1. amorphous MoO3 with 4.1 OH per nm² (a model of molybdenum's native oxide) versus amorphous HfO2 with 6.7 OH per nm², initial uptake of MoO2Cl2 after the inhibitor 3-hexyne (100 Pa; a layer with a one-molecule gap in each cell wherever it stays), precursor at 10 Pa: transition-state theory on rev-vdW-DF2//r²SCAN+rVV10 (no better than guessing on published processes) (remark: this method missed its lab check on sticking probabilities; first steps on ideal surfaces, not a film's selectivity; one patch of a glass that a learned potential made; the limits are for a further step that takes 1 s or no time; this approach missed its lab check on selectivity; uptake on oxidised Mo is rough) lower bound on log10 of the oxidized Mo:HfO₂ uptake-rate ratio at 250 °C -7.1, lower bound on log10 of the oxidized Mo:HfO₂ uptake-rate ratio at 400 °C -6.4, lower bound on log10 of the oxidized Mo:HfO₂ uptake-rate ratio at 550 °C -5.6, upper limit of log10 of the uptake rate on oxidised Mo over that on HfO₂ at 250 °C -2.2, upper limit of log10 of the uptake rate on oxidised Mo over that on HfO₂ at 400 °C -2.6, upper limit of log10 of the uptake rate on oxidised Mo over that on HfO₂ at 550 °C -2.5